## m-ZrO2, N-N pair (N_O–N_O), charge +2, spin 1, on the O site with 3 Zr at a mean 2.09 Å and the O site with 3 Zr at a mean 2.09 Å, about C1 symmetry, nucleus: Zr with 5 O at 2.03 to 2.17 Å and 2 N at 2.23 to 2.38 Å, 2.23 Å from the atom with the most spin
PBEsol on HSE06 geometries results
remark: the ground state is unsure; the sign means little, as η is near 1
quadrupole coupling eQVzz/h of ⁹¹Zr: 38.5 MHz

## low quartz (SiO2), As-Zr pair (As_Si–Zr_Si), charge 0, spin 1/2, about C1 symmetry, nucleus: Zr with 5 O at 1.92 to 2.84 Å, part of the defect, 3.25 Å from the atom with the most spin
PBEsol on HSE06 geometries results
remark: this charge is never the stable one
quadrupole coupling eQVzz/h of ⁹¹Zr: 42.4 MHz
net spin on the atom (in its Voronoi cell): 0.001 electrons

## HfZrO4 (Pc), N-Ta pair (N_O–Ta_Hf), polar orthorhombic phase, Hf and Zr in alternate (001) planes, charge -1, spin 1/2, on the O site with 2 Hf and 2 Zr at a mean 2.19 Å, about C1 symmetry, nucleus: Zr with 6 O at 2.07 to 2.28 Å and 1 N at 2.09 Å, 3.42 Å from the atom with the most spin
r2SCAN on HSE06 geometries results
remark: not checked against measurements
quadrupole coupling eQVzz/h of ⁹¹Zr: 27.7 MHz

## ZrSiO4 (I41/amd), substitutional N on the O site, charge +3, spin 1, about C1 symmetry, nucleus: Zr with 8 O at 2.02 to 2.71 Å, 3.68 Å from the atom with the most spin
r2SCAN on HSE06 geometries results
remark: this charge is never the stable one; a lower, rearranged state exists
quadrupole coupling eQVzz/h of ⁹¹Zr: -50.6 MHz
net spin on the atom (in its Voronoi cell): 0.007 electrons

## baddeleyite-type HfO2, N-Zr pair (N_O–Zr_Hf), charge +2, spin 1/2, on the O site with 3 Hf at a mean 2.08 Å, about C1 symmetry, nucleus: Zr with 6 O at 2.04 to 2.28 Å and 1 N at 2.15 Å, part of the defect, 2.15 Å from the atom with the most spin
HSE06 results
quadrupole coupling eQVzz/h of ⁹¹Zr: 44.7 MHz
field-gradient asymmetry η: 0.70
net spin on the atom (in its Voronoi cell): -0.006 electrons
net s spin on the atom (in its PAW sphere): -0.002 electrons
net d spin on the atom (in its PAW sphere): -0.008 electrons

## corundum (Al2O3), C-Zr pair (C_O–Zr_Al), charge 0, spin 1/2, about C1 symmetry, nucleus: Zr with 5 O at 2.00 to 2.18 Å and 1 C at 2.04 Å, part of the defect, 2.04 Å from the atom with the most spin
PBEsol on HSE06 geometries results
quadrupole coupling eQVzz/h of ⁹¹Zr: 18.6 MHz
net spin on the atom (in its Voronoi cell): 0.081 electrons

## AlN, Mg-Zr pair (Mg_Al–Zr_Al), charge +1, spin 1/2, about Cs symmetry, nucleus: Zr with 5 N at 2.03 to 2.91 Å, part of the defect, 5.03 Å from the atom with the most spin
HSE06 results
quadrupole coupling eQVzz/h of ⁹¹Zr: -15.3 MHz
field-gradient asymmetry η: 0.39
net spin on the atom (in its Voronoi cell): 0.002 electrons
net s spin on the atom (in its PAW sphere): 0.001 electrons
net d spin on the atom (in its PAW sphere): 0.001 electrons